When Mg8CoAg2 (Immm) is calculated with r²SCAN, the worst-axis ρ0λ is 24.7 ×10⁻¹⁶ Ω m².
We ran r²SCAN on IrLaNP (P4/nmm) and found that its worst-axis ρ0λ is 59.0 ×10⁻¹⁶ Ω m².
When Nb4ZnInC2 (niobium zinc indium carbide) (P-6m2) is calculated with r²SCAN, the worst-axis ρ0λ is 28.0 ×10⁻¹⁶ Ω m².
When Ti5Sn3O (titanium tin oxide) (P6_3/mcm) is calculated with r²SCAN, the worst-axis ρ0λ is 37.0 ×10⁻¹⁶ Ω m².
We ran r²SCAN on CaY2Se3 (calcium yttrium selenide) (P-3m1) and found that its worst-axis ρ0λ is 125 ×10⁻¹⁶ Ω m².
When Ni14RhGa intermetallic (Amm2) is calculated with r²SCAN, the worst-axis ρ0λ is 10.8 ×10⁻¹⁶ Ω m² and the transport spin polarisation is 47 %.
When YRhAl11 intermetallic (C2/m) is calculated with r²SCAN, the worst-axis ρ0λ is 18.0 ×10⁻¹⁶ Ω m².
We ran r2SCAN+U on ClF6Np2 (Immm) and found that its worst-axis ρ0λ is 884 ×10⁻¹⁶ Ω m² and its transport spin polarisation is 100 %.